Q: What does HSE06@PBE give for the (11-20) surface plane of trigonal ordered Ga0.5Al0.5N in P3m1 (9.4 Å film)?
A: The electron affinity χ is 3.11 eV.